{"compound": "InCd2NaTe4", "space_group": "I-42m", "method": "HSE06", "theoretical bandgap energy [eV]": 1.76}
{"compound": "PbYF5", "space_group": "C2/c", "method": "r2SCAN", "hole effective mass mh* at 18° to the [10−1] axis [m0]": 2.4, "hole effective mass along the b axis [m0]": 5.8, "hole effective mass mh* at 2° to the [101] axis [m0]": 6.4}